First-principles data

InGaZnO<sub>4</sub> with an amorphous structure, O atom (neighbours Ga at 2.07 Å (which has 5 O), In at 2.09 Å (5 O), In at 2.13 Å (6 O), Zn at 2.27 Å (5 O)), defect-free, quenched sample 7, rearranged to a lower form, 1 eV broadening, energy scale calibrated to ZnO's measured peak / r²SCAN with half a core hole (remark: not checked against measurements; a learned potential made the glass) / O K-edge XANES peak height (absolute cross section, peak 1 of 2) 0.81 Mb / absolute height of the 2nd of 2 peaks in the oxygen K-edge absorption spectrum 1.02 Mb
In<sub>2</sub>O<sub>3</sub> with an amorphous structure, O atom (neighbours In at 2.08 Å (which has 5 O), In at 2.13 Å (5 O), In at 2.38 Å (6 O), In at 2.64 Å (6 O); 3.89 Å from the defect) at an O vacancy (charge 0; the missing O was bonded to 4 In; nearest metals In at 1.8 Å, In at 2.2 Å, In at 2.9 Å, In at 3.0 Å and In at 3.1 Å), 1 eV broadening, energy scale calibrated to ZnO's measured peak / r²SCAN with a full core hole (remark: not checked against measurements; a learned potential made the glass; it may ionize in a larger cell; includes a lasting rearrangement of the glass) / O K-edge XANES peak height (absolute cross section, peak 1 of 4) 0.92 Mb / absolute height of the 2nd of 4 peaks in the oxygen K-edge absorption spectrum 0.70 Mb / O K-edge XAS peak height (absolute cross section, 3rd of 4 peaks) 0.59 Mb / O K-edge XAS peak cross-section (peak 4 of 4) 0.40 Mb
amorphous indium zinc oxide with an atomic In:Zn ratio of 1:1, O atom (of a hydroxyl; neighbours Zn at 1.97 Å (which has 4 O), Zn at 2.06 Å (4 O), Zn at 2.46 Å (5 O); H at 1.024 Å; 1.02 Å from the defect) at interstitial H (charge +1; as a hydroxyl; nearest metals Zn at 2.2 Å, Zn at 2.3 Å, In at 2.4 Å, Zn at 2.8 Å and In at 2.9 Å), 1 eV broadening, energy scale calibrated to ZnO's measured peak / LAK with a full core hole on r²SCAN geometries (remark: not checked against measurements; a learned potential made the glass) / O K-edge XANES peak height (absolute cross section, peak 1 of 4) 0.81 Mb / absolute height of the 2nd of 4 peaks in the oxygen K-edge absorption spectrum 0.83 Mb / O K-edge XAS peak height (absolute cross section, 3rd of 4 peaks) 1.51 Mb / O K-edge XAS peak cross-section (peak 4 of 4) 0.36 Mb
amorphous In-Ga-Zn oxide (In:Ga:Zn = 2:1:2), O atom (of a hydroxyl; neighbours In at 2.08 Å (which has 4 O), In at 2.15 Å (6 O); H at 0.985 Å; 0.98 Å from the defect) at interstitial H (charge +1; as a hydroxyl; nearest metals Ga at 2.4 Å, In at 2.4 Å, In at 2.7 Å, Zn at 2.8 Å and Zn at 3.0 Å), 1 eV broadening, energy scale calibrated to ZnO's measured peak / r²SCAN with half a core hole (remark: not checked against measurements; a learned potential made the glass) / O K-edge XANES peak height (absolute cross section, peak 1 of 3) 0.66 Mb / absolute height of the 2nd of 3 peaks in the oxygen K-edge absorption spectrum 1.29 Mb / O K-edge XAS peak height (absolute cross section, 3rd of 3 peaks) 0.41 Mb